ZrP$_2$ (P4/nmm, #129) / r2SCAN meta-GGA / field gradient Vzz (Zr) 2.02 ×10²¹ V/m² / field gradient's asymmetry (Zr) 0.00 / quadrupole coupling size (Zr) 8.59 MHz / highest NQR line (Zr) 2.58 MHz
BaLaMnSe4 (Cmcm) / r2SCAN+rVV10 / field gradient Vzz (Ba) -2.32 ×10²¹ V/m² / field gradient's asymmetry (Ba) 0.05 / quadrupole coupling size (Ba) 13.2 MHz / highest NQR line (Ba) 6.62 MHz / field gradient Vzz (La) -8.64 ×10²¹ V/m² / field gradient's asymmetry (La) 0.24